Computed values

## Ti2Co2Ni2GaAl (P-4m2), neutral Co vacancy, 32-atom cell, from the pure elements
PET-OMat-S (machine-learned potential) results
formation energy: 0.96 eV

## Tl<sub>2</sub>TeCl<sub>2</sub>Br<sub>4</sub> (C2/m, no. 12)
r²SCAN results
calculated widest gap near the Fermi level: 2.335 eV
calculated gap between filled and empty levels: 2.335 eV

## Co<sub>3</sub>Fe<sub>5</sub>(100) (I4/mmm, no. 139), 5.9 Å thick film
WC results
calculated band gap: 0.00 eV

## CaPtH4 (Immm), (100) surface, 5.8 Å film
HSE results
distance between the film's outermost nuclei: 4.159 Å
shortest distance between two atoms: 1.635 Å

## NiRu<sub>4</sub>(001) (Immm, no. 71), 13.1 Å thick film
HISS results
calculated band gap: 0.00 eV

## ordered PbS<sub>0.25</sub>Te<sub>0.5</sub>Se<sub>0.25</sub> (I4/mmm, no. 139)
MACE-MPA-0 (machine-learned potential) results
highest zone-centre vibration of the computed cell: 199.7 cm⁻¹

## Ca2Ir4NiP3 (P-4m2)
r²SCAN results
density of states within about 0.4 eV of the Fermi level: 0.516 states/eV per atom

## ordered Cd<sub>0.8</sub>Hg<sub>0.2</sub>S<sub>0.8</sub>Se<sub>0.2</sub> (Imm2, no. 44)
HISS results
calculated smallest direct gap: 1.782 eV

## Al<sub>5</sub>Ti<sub>2</sub>(100) (C2/m, no. 12), 11.3 Å thick film
r²SCAN results
calculated band gap: 0.00 eV

## Nb<sub>11</sub>Ta, slab model of the (001) surface, thickness of about 15 Å, with substitution of the outermost Nb by Cr
HSEsol results
calculated band gap: 0.00 eV

## AgYSSe (Cmm2, no. 35), neutral V<sub>Y</sub> defect (next to 4 S and 2 Se), 32-atom cell, μ<sub>i</sub> = μ<sub>i</sub>(pure element)
r²SCAN results
formation energy: 8.12 eV

## CaAsP<sub>2</sub> (P-1, no. 2), neutral V<sub>Ca</sub> defect, 32 atoms/cell
r²SCAN results
mean outward shift of the defect site's first shell of neighbours: -0.011 Å
largest shift of a host atom: 0.250 Å

## LiCs<sub>2</sub>PO<sub>4</sub> (Cmc2<sub>1</sub>, no. 36), neutral H<sub>i</sub> defect, 32-atom cell, μ<sub>i</sub> = μ<sub>i</sub>(pure element)
r²SCAN+rVV10 results
remark: doubtful: it includes the strain energy of another functional's geometry
formation energy: 3.38 eV

## xilingolite (Bi<sub>2</sub>Pb<sub>3</sub>S<sub>6</sub>), Sn<sub>Bi</sub> defect (site 2 of 2), dopant: Sn, 12.5%
HSE results
calculated gap between filled and empty levels: 0.000 eV

## In2Ge2O7 (Fd-3m), S substituting for O (2-fold site), 1 in 28
GGA-PBEsol results
substitution energy: 3.73 eV

## Zn<sub>2</sub>Co<sub>2</sub>Cr (I4/mmm, no. 139)
r²SCAN+rVV10 results
density of states within about 0.4 eV of the Fermi level: 0.673 states/eV per atom